r2SCAN predicts that CaSnN₂ [I4̄2d, no. 122] (remark: without LO-TO splitting) has a top zone-centre optical mode of 666 cm⁻¹.
SG4 predicts that CsRbLi₂Te₂ [P4mm, no. 99] (fixed CsRbLi₂Se₂ cell) (remark: without LO-TO splitting) has a top zone-centre optical mode of 376 cm⁻¹.
HSE06 predicts that SrCuAgGeS₃Se [P1, no. 1] (at a pressure of 8 GPa) (remark: without LO-TO splitting) has a top zone-centre optical mode of 439 cm⁻¹.
BEEF-vdW predicts that ZrRu₂Zn [P4/mmm, no. 123] (remark: without LO-TO splitting) has a top zone-centre optical mode of 223 cm⁻¹.
r2SCAN gives Sr₃Al₂O₆ [I4/mmm, no. 139] (biaxially strained by +0.8% in the (001) plane) (remark: without LO-TO splitting) a top zone-centre optical mode of 748 cm⁻¹.
PBEsol gives Ca₄OS₃ [Pmn2₁, no. 31] (under +3.6% shear between [100] and [010]) (remark: without LO-TO splitting) a top zone-centre optical mode of 374 cm⁻¹.
PBEsol predicts that KLaSn₂O₆ [Imm2, no. 44] (remark: without LO-TO splitting) has a top zone-centre optical mode of 725 cm⁻¹.
r2SCAN gives CsRb₂Au₃As₂ [R3̄m, no. 166] (remark: without LO-TO splitting) a top zone-centre optical mode of 217 cm⁻¹.
AM05 gives LiRh2Si [Fm-3m] (remark: without LO-TO splitting) a top zone-centre optical mode of 511 cm⁻¹.
GFN1-xTB (tight binding) gives Pb₄SSe₂Te [P4/mmm, no. 123] (biaxially strained by -1% in the (001) plane) (remark: without LO-TO splitting) a top zone-centre optical mode of 241 cm⁻¹.
MEAM (force field) predicts that TiPd₂ [I4/mmm, no. 139] (-1% uniaxial deformation along [001]) (remark: without LO-TO splitting) has a top zone-centre optical mode of 278 cm⁻¹.
PET-MAD-S 1.6 (machine-learned potential) predicts that RuIn3 [P42/mnm] (+1.2% shear strain between [001] and [110]) (remark: without LO-TO splitting) has a top zone-centre optical mode of 244 cm⁻¹.
PBEsol predicts that Mo₂Ru₃Ni [P6̄m2, no. 187] (under +6.75% shear between [112̄0] and [11̄00]) (remark: without LO-TO splitting) has a top zone-centre optical mode of 249 cm⁻¹.
SevenNet-l3i5 (machine-learned potential) gives Na₃Hg₂In₃Te₈ [P4̄, no. 81] (remark: without LO-TO splitting) a top zone-centre optical mode of 174 cm⁻¹.
HISS predicts that VCoGa₂ [P4/mmm, no. 123] (remark: without LO-TO splitting) has a top zone-centre optical mode of 299 cm⁻¹.
HSE06 predicts that MgBeZn2S4 [R3m] (remark: without LO-TO splitting) has a top zone-centre optical mode of 610 cm⁻¹.